Calculations on Y₄Ru₃Rh [P4/mmm] with rev-vdW-DF2 yield an average DOS within approximately ±0.4 eV of the Fermi level of 0.730 states/eV per atom. Calculations on Ta_Nb in Nb₂Mn₃Ge [P6₃/mmc] (1 out of 12) with HSE06 yield an average DOS within approximately ±0.4 eV of the Fermi level of 0.549 states/eV per atom, a spin polarization near the Fermi level of -8.52 %, a total magnetization of the cell of 37.06 μ_B and a largest atomic spin magnetic moment of 3.028 μ_B. With PBEsol, we obtain for a neutral O vacancy (next to 2 Cr) in Ba3ZrCr2O9 [P-3m1] (30-atom cell) an average DOS within approximately ±0.4 eV of the Fermi level of 0.345 states/eV per atom, a spin polarization near the Fermi level of 98.45 %, a total magnetization of the cell of 10 μ_B and a largest atomic spin magnetic moment of 1.979 μ_B. With r2SCAN+rVV10, we obtain for Co_Mg⁰ (next to 12 Co, 3 Mg and 1 Nb) in Mg₃NbCo₈ [P3m1] (36-atom host supercell) an average DOS within approximately ±0.4 eV of the Fermi level of 0.844 states/eV per atom, a spin polarization near the Fermi level of -49.75 %, a total magnetization of the cell of 39.18 μ_B and a largest atomic spin magnetic moment of 2.001 μ_B. Calculations on CrAu₆In [P4/mmm] with r2SCAN (remark: not the ground state) yield an average DOS within approximately ±0.4 eV of the Fermi level of 0.366 states/eV per atom, a spin polarization near the Fermi level of 6.83 % and a largest atomic spin magnetic moment of 4.001 μ_B. Calculations on Pb_Ge in Sc₄GeS₂ [P2₁/m] (1 out of 4) with PBEsol yield an average DOS within approximately ±0.4 eV of the Fermi level of 0.645 states/eV per atom. Calculations on RhPt₄Al₅ [P4/m] with r2SCAN yield an average DOS within approximately ±0.4 eV of the Fermi level of 0.340 states/eV per atom. Calculations on O_P (site 2 of 6) in GaB₅P₆ [P3m1] (16.7% O doping) with HISS yield an average DOS within approximately ±0.4 eV of the Fermi level of 0.100 states/eV per atom.